crystal & space group & method & remark & formation energy from the elements [eV atom⁻¹] \\
\hline
hexagonal Cu₆In₂SbSn & P6̄m2, no. 187 & DFT-PBEsol & - & 0.1 \\
ZrNb3C2P2 & P3m1 & DFT-PBEsol & - & -1.0 \\
orthorhombic AuIr₂Lu₂Mg₃Y & Amm2, no. 38 & DFT-r2SCAN & - & -0.7 \\
tetragonal Au₄Ni & I4/mmm, no. 139 & DFT-r2SCAN & - & 0.0 \\
tetragonal AgLi₈ & I4/mmm, no. 139 & DFT-HSE06 & doubtful: it includes the strain energy of another functional's geometry & -0.1 \\
orthorhombic AgBiCsRb & Amm2, no. 38 & PET-MAD-S 1.6 (machine-learned potential) & - & -0.4 \\
monoclinic Pd₃Se₇TeTi & Cm, no. 8 & PET-MAD-S 1.6 (machine-learned potential) & doubtful: it includes the strain energy of another functional's geometry & -0.5 \\
trigonal Ga₂LaMgNi₂ & P3̄m1, no. 164 & LAK & doubtful: it includes the strain energy of another functional's geometry & -0.5 \\